Task: estimate the HSE06 on r2SCAN+rVV10 geometries result for the tetragonal polymorph of ZrO2 (P42/nmc) (pinned to the (101) surface mesh of the polar phase at +1% biaxial strain, own lowest-energy film orientation) (remark: not checked against measurements).
Answer: calculated bandgap energy 5.68 eV

Task: estimate the HSE result for polar Pca2₁ HfO2 containing Sc on 6.25% of cation sites together with compensating O-site vacancies on 1.56% of O sites (zero pressure, one Hf30Sc2O63 SQS) (remark: not checked against measurements).
Answer: arithmetic mean of the Voigt and Reuss bulk moduli 216 GPa and shear modulus G (VRH) 112 GPa

Task: estimate the r2SCAN + a Boltzmann size-effect model result for hexagonal ReB2 ((0001)-oriented single crystal, current direction [11-20], completely diffuse boundary scattering at the surfaces) (remark: not checked against measurements; its bulk resistivity comes from a calculation that missed its lab check).
Answer: resistivity of a 5 nm wide square wire at 295 K 44.1 uOhm cm, resistivity of a 10 nm wide square wire at 295 K 28.3 uOhm cm and resistivity of a 20 nm wide square wire at 295 K 20.2 uOhm cm

Task: estimate the HSE06 ΔSCF result for the mean line of the regular Ga atoms inside the GaAs in a stack of Al2O3/As-terminated GaAs(001) (remark: one small model of the interface).
Answer: ΔEB(Ga 2p) relative to GaCl3(g) (solid from E_VBM of GaAs, gas from E_vac) -9.68 eV

Q: What does detailed balance with unit sticking on rev-vdW-DF2 give for Al(C2H5)2(acac) adsorbed on Al-terminated RuAl(100) (acac: acetylacetonate) (remark: this method missed its lab check on binding energies)?
A: The log10(kd/s⁻¹) for desorption at 200 °C is -8.0, the log10(kd/s⁻¹) for desorption at 300 °C is -3.0 and the log10(kd/s⁻¹) for desorption at 400 °C is 0.5.

Q: What does r2SCAN-D4//rev-vdW-DF2 give for Co3(CO)9Se in the solid state (molecular solid, P-1, 2 f.u. per primitive cell) (remark: the same calculation in rev-vdW-DF2 missed its lab check on differences between like compounds)?
A: The ΔE_sub (static, no vibrations) is 101.1 kJ mol⁻¹, the ΔH_sub(298 K) estimated as ΔE_static − 2RT is 96.1 kJ mol⁻¹ and the D4 contribution to ΔE_sub (static) is 66.2 kJ mol⁻¹.

Q: What does rev-vdW-DF2//r2SCAN+rVV10 give for the etch step *TiF2 + *O + HF(g) + HF(g) → *TiF2-F + *O-H + HF(g) (HF splitting its H-F bond over TiF2 and O, with a second HF as the proton's relay) on fluorinated anatase TiO2(101), with 5.2 terminal F and 5.2 bridging F per nm² (1.16 nm² cell) (remark: not checked against measurements)?
A: The total binding energy of the two coadsorbed reactants relative to the free molecules and surface (negative if bound) is -0.58 eV, the energy of reaction for infinitely separated reactants and products is 0.55 eV, the reaction energy ΔEr (free reactants to adsorbed products, desorption excluded) is 0.26 eV and the energy required to desorb the volatile reaction product is 0.29 eV.

Task: estimate the transition-state theory on r2SCAN+rVV10 result for MoCl5 adsorbed on bare Ru(0001) (1.01 nm² cell, gas at 10 Pa).
Answer: log10(θ) at adsorption-desorption equilibrium for the intact molecule, 250 °C, reactions ignored 0.0

Q: What does LAK + Boltzmann transport with a constant mean free path give for orthorhombic Hf2CuSi4 in Cmcm (crystal structure from r2SCAN, cell edges c, a, b in order of increasing length) (remark: the same calculation in r2SCAN missed its lab check; a component's sign depends on the scattering that is assumed; so anisotropic that a polycrystal's value can lie far from the mean)?
A: The weak-field ordinary Hall coefficient at 295 K with the magnetic field along the a axis is 10.1 ×10⁻¹⁰ m³/C, the ordinary Hall effect (OHE) coefficient in a weak b-axis magnetic field at 295 K (negative for electrons) is 0.132 ×10⁻¹⁰ m³/C, the low-field ordinary Hall coefficient RH at 295 K for B ∥ c is 8.42 ×10⁻¹⁰ m³/C and the orientation-averaged normal Hall coefficient at 295 K (low field, negative for n-type conduction) is 6.23 ×10⁻¹⁰ m³/C.

Task: estimate the r2SCAN+rVV10 with HSE06 band edges result for a Cr-on-B substitution in hexagonal BN (under the most favourable growth conditions for the dopant, Δμ_Cr = -0.85 eV and Δμ_B = -1.77 eV relative to the elemental phases) (remark: not converged with the cell's size; the defect may not keep this charge in a larger cell; an unsure finite-size correction; not checked against measurements).
Answer: formation energy at the VBM for charge state -3 19.79 eV

Task: estimate the DD-PBE0 on r2SCAN geometries result for an extra K atom in amorphous Ta2O5 (charge +1, mean over cells) (remark: not checked against measurements; a learned potential made the glass; a lower path may be missing).
Answer: diffusion barrier for 10 Å of travel starting at the global-minimum site 2.79 eV

Q: What does ωB97M-V//ωB97X-D3(BJ) give for the gas-phase dissociative ionization e⁻ + Si(vinyl)F3 → SiF3⁺ + C2H3 + 2 e⁻ (remark: not checked against measurements)?
A: The thermodynamic threshold energy at 0 K is 13.70 eV.

Task: estimate the HSE06 (partly with r2SCAN force constants) + T-matrix result for a S-on-C substitution in 3C-SiC in F-43m (charge state +2) (remark: not checked against measurements; the defect's scattering is probably a little low; a weak resonance can come from the cell's size).
Answer: resonant frequency of phonon–defect scattering 7.3 THz

Q: What does self-consistent HSE06 on r2SCAN+rVV10 geometries give for a wurtzite AlN(0001) film sandwiched between Ta-terminated TaC(111) electrodes under short-circuit conditions (8-cation-layer monodomain film, abrupt interfaces, NaCl-type TaC strained to match) (remark: not checked against measurements; a hybrid is unreliable in the metal)?
A: The out-of-plane electric field Ez inside the film (negative if antiparallel to P) is -6.7 MV/cm.

Task: estimate the GGA-PBEsol result for Hf0.5Zr0.5O2 in the tetragonal P42/nmc structure with Ca replacing 3.12% of the cations, charge-balanced by vacancies on 1.56% of the O sites (+2% biaxial strain relative to the polar phase's (111) plane, lowest-energy orientation for this phase, one Zr16Hf15CaO63 SQS cell) (remark: not checked against measurements; the tetragonal cell is distorted, and is tetragonal only on average).
Answer: one third of the trace of the optical dielectric tensor 5.25

Q: What does rev-vdW-DF2//r2SCAN+rVV10 give for the removal of one surface atom as H2O(g) on initially bare bixbyite In2O3(111) surface at an adsorbed HBr coverage of 5.1 nm⁻² (1.78 nm² surface cell) (remark: not checked against measurements; a rebuilt layer, which a real surface needn't reach; an upper bound)?
A: The lowest-energy removal cost among the sites examined, any ligands taken off the surface is 0.84 eV.

Q: What does r2SCAN+rVV10 give for cation-deficient wurtzite Al0.75Sc0.25N with 2.08% of cation sites vacant to compensate O on 6.25% of anion sites ((0001) film, -3% biaxial strain, one Al35Sc12N45O3 SQS) (remark: this method missed its lab check)?
A: The high-frequency dielectric constant perpendicular to the c axis is 4.64 and the high-frequency relative permittivity ε∞ along c is 4.80.

Q: What does rev-vdW-DF2 give for the reaction AlH3(N(CH3)3)* → AlH2(N(CH3)3)* + H* on Al-terminated θ-CuAl2(001) precovered with 1.1 dmap per nm² (1.83 nm² cell, dmap: 1-dimethylamino-2-propoxide) (remark: this method missed its lab check on clean surfaces' barriers; the surface itself rearranges)?
A: The activation energy from the adsorbed reactant is 0.56 eV and the ETS relative to the gas-phase reactant is -1.06 eV.

Task: estimate the transition-state theory on optB88-vdW//r2SCAN+rVV10 result for the reaction [C2H3O2]* + Hf(MeCp)2Me(OMe) → Me* + [C2H3O2]Hf(MeCp)2(OMe)* (Hf(MeCp)2Me(OMe) = methoxo(methyl)bis(methylcyclopentadienyl)hafnium) at a full inhibitor layer of acetic acid (bound by AcOH → C2H3O2* + ½ H2; 6.7 per nm²), less one molecule per cell, on pristine Cu(111) (1.48 nm² supercell, gas pressure 10 Pa) (remark: not checked against measurements; an unconfirmed saddle; with estimated vibrations).
Answer: common logarithm of the net per-site reaction rate in s⁻¹ at 150 °C, competition from other reactions ignored -8.7, common logarithm of the net per-site reaction rate in s⁻¹ at 250 °C, competition from other reactions ignored -7.7 and common logarithm of the net per-site reaction rate in s⁻¹ at 350 °C, competition from other reactions ignored -7.0

Task: estimate the HSE result for a Mg-on-Al substitution in wurtzite AlN (charge 0, spin 1/2, about C3v symmetry, nucleus: N with 3 Al at 1.84 to 1.88 Å and 1 Mg at 1.99 Å, 3.33 Å from the atom with the most spin, mean of 3 alike).
Answer: ¹⁴N principal hyperfine coupling constant (smallest in magnitude) -0.66 MHz, nitrogen-14 hyperfine interaction tensor eigenvalue with the middle absolute value -0.67 MHz, principal ¹⁴N hyperfine coupling constant of largest magnitude 5.60 MHz and core spin-polarisation contribution to the ¹⁴N Fermi contact term -2.00 MHz

Task: estimate the scalar-relativistic PBE0 result for an isolated Ga⁰–Rb⁰ atom pair (energy: CM frame, scattering: classical, potential: repulsive part, state: lowest found) (remark: not checked against measurements).
Answer: momentum transfer cross-section σmt at a collision energy of 100 eV 4.26 Å², momentum transfer cross-section σmt at a collision energy of 300 eV 2.55 Å², momentum transfer cross-section σmt at a collision energy of 1000 eV 1.40 Å² and momentum transfer cross-section σmt at a collision energy of 3000 eV 0.733 Å²

Task: estimate the r2SCAN+rVV10 result for erbium- and tantalum-doped TiO2 anatase (1 Er and 1 Ta in place of titanium in 8 formula units) (most stable of the configurations tested, unstressed, P1 space group, axes in the ideal anatase setting with a ≤ b) (remark: not checked against measurements; includes local shifts around the defects).
Answer: average a-axis polar displacement of titanium atoms 0.002 angstrom, mean polar displacement Δ_Ti along b 0.013 angstrom and c component of the average Ti polar displacement 0.052 angstrom

Q: What does r²SCAN give for a Nb-on-Sc substitution in cubic Al3Sc in Pm-3m (remark: not checked against measurements)?
A: The defect formation energy relative to the lowest-energy Nb site at the Al-rich limit where a native defect becomes spontaneous is 0.00 eV, the defect formation energy relative to the lowest-energy Nb site at the Sc-rich limit where a native defect becomes spontaneous is 0.54 eV and the formation energy above that of the most favorable Nb site, for chemical potentials at the middle of their allowed range is 0.00 eV.

Q: What does ωB97M-V/SMD//B3LYP-D4 give for the aqueous reaction Si(NHSiH3)2(OH)-NHSiH3 + HF + H3PO4 (Si–N cleavage, silicon nitride cluster model) (associative reaction path, 1 M etchant as a preformed complex, 3 added explicit waters) (remark: this method missed its lab check)?
A: The electronic energy of the exit-channel complex relative to the separated-reactant asymptote is -108.0 kJ mol⁻¹.